Simulation summary

Q: What does SevenNet-l3i5 (machine-learned potential) give for ScTiPt2 in Pmma?
A: The isotropic shear modulus μ (Hill approximation) is 32.26 GPa, the Hill-averaged Young's modulus is 90.21 GPa, the ν_VRH is 0.398, the aggregate compressional wave velocity VP is 4.016 km/s, the transverse wave speed cT in a polycrystalline solid is 1.651 km/s and the Debye temperature from elastic constants is 216.6 K.

Q: What does r2SCAN give for AlB₂N₃ in I4̄m2, tetragonal (+0.5% (001) biaxial strain)?
A: The lattice parameter a is 2.726 Å, the lattice parameter c is 11.86 Å, the crystallographic density Dx is 3.415 g/cm3, the mean NN distance is 1.653 Å, the minimum first-shell coordination distance d_min of B is 1.617 Å and the first-shell B bond distance (max.) is 1.624 Å.